the gas-phase reaction ReEt(CO)5 → ReEt(CO)4 + CO was studied in PBE0-D3(BJ) (remark: not checked against measurements), where its BDE at 298 K equals 127.4 kJ mol⁻¹ and its reaction entropy at a temperature of 298 K and a pressure of 1 bar equals 135 J/(mol K).

Within rev-vdW-DF2//r²SCAN+rVV10, the reaction O-H* + MoO2Cl2 → O-MoO2Cl* + HCl (first ligand exchange) on TiN(111), with a full layer of O in the places of the next N, and H on one O in three (0.93 nm² surface cell) (remark: not checked against measurements) is found to have an E_rxn (separated products vs. separated reactants) of -0.14 eV, a best-site reaction energy including product desorption, from separated reactants to separated products (best of the sites found) of -0.23 eV, a pre-desorption reaction energy, from separated reactants to adsorbed products of -0.57 eV and an energy required to desorb the gaseous product of 0.43 eV.